Computed values

We ran TASK on r2SCAN+rVV10 geometries on a ferroelectric Pca2_1 Hf0.5Zr0.5O2(001) film sandwiched between Ta-terminated TaN(111) electrodes under short-circuit conditions (8 cation planes thick, ordered alloy, rock-salt TaN strained to fit the film, abrupt single-domain model, polarization counted from cubic fluorite, with 1/2 N added for each outermost cation at its top interface, polarized toward the top interface) (remark: not checked against measurements; an electrode reconstructed; the film became distorted at an interface; an electrode reconstructed in the reference capacitor) and found that its change in electron barrier height at the top interface relative to the stoichiometric interface is -0.88 eV. We ran r2SCAN+rVV10 on a short-circuited W(110)/Hf0.5Zr0.5O2(001)/W(110) capacitor with a polar Pca2_1 film (8 cation planes thick, ordered alloy, bcc W strained to fit the film, abrupt single-domain model, polarization counted from cubic fluorite, with 1/2 H added for each outermost cation at its top interface, polarized toward the top interface) (remark: not checked against measurements) and found that its change in electron barrier height at the top interface relative to the stoichiometric interface is -0.18 eV.